Crystal, Space group, System, Functional, Result
orthorhombic intermetallic Ti3WAl8, Amm2, "neutral missing Al atom (next to 8 Al, 2 Ti and 2 W), 36-atom cell", r2SCAN meta-GGA, average outward displacement of the defect's nearest neighbors -0.022 angstrom; max. displacement of host atoms 0.096 angstrom
antimony selenide (Sb2Se3), -, ultrathin sheet, DFT (PBEsol), EA 4.93 eV
triclinic SnSiGe2O8, P-1, -, MACE-MPA-0+D3(BJ) (machine-learned potential), V/N 9.1 Å³ per atom
Li4Au2GaPb, R3m, "Sn substituting for Pb, 1 in 4", PBE+D3, ΔE_sub -0.42 eV
LaBiO3, R3c, "Ge substituting for Bi, 1 in 6", DFT (PBEsol), ΔE_sub 0.86 eV
SrCdSi3, I4mm, -, DFT (PBE), a 4.639 angstrom; cell length c 10.04 angstrom; ρ_calc 4.368 g/cm3; average nearest-neighbour interatomic distance 2.708 angstrom; shortest nearest-neighbor distance 2.513 angstrom
EuSrAsI, R3m, "(11-20) surface, 4.5 Å film", HSE06 hybrid DFT, net spin moment 1.75 μ_B/atom
ordered W0.5Mo0.5S2, -, "neutral W-on-Mo antisite defect in a sheet, 36-atom cell, from the pure elements", DFT (PBE), E_form 0.19 eV